{"formula": "m-hafnia", "case": "Ru-on-Hf substitution, charge +1, spin 3/2, about C1 symmetry, nucleus: Hf with 7 O at 2.03 to 2.22 Å, 3.18 Å from the atom with the most spin", "xc": "DFT-HSE06", "remark": "hardly checked against measurements for such a metal; the isotropic part lacks core polarization", "hafnium-177 hyperfine interaction tensor eigenvalue closest to zero [MHz]": 7.98, "intermediate-magnitude principal value of the ¹⁷⁷Hf hyperfine tensor [MHz]": 8.42, "largest-magnitude principal value of the ¹⁷⁷Hf hyperfine tensor [MHz]": 10.6}